r2SCAN gives Cd₂SiTe₄ (I4̄2m) a Debye temperature Θ_D from the average sound velocity of 158.2 K.
r2SCAN gives ordered HgSe₀.₅Te₀.₅ (C2) a formation energy from the elements of -0.21 eV atom⁻¹.